Compound  Space group  Case  Functional  Result
LaScTiIr2  I-4m2  Lu substituting for Sc, 1 in 5  AM05  DOS within ~0.4 eV of EF 0.907 states/eV per atom
tetragonal AuPdSc2  P4/mmm  -  MACE-MPA-0 (machine-learned potential)  isotropic shear modulus μ (Hill approximation) 33.60 GPa; Young's modulus (Voigt–Reuss–Hill average) 89.27 GPa; elastic stiffness coefficient c11 124.0 GPa; elastic stiffness coefficient c12 69.31 GPa; elastic stiffness coefficient c13 70.35 GPa; elastic stiffness coefficient c33 113.9 GPa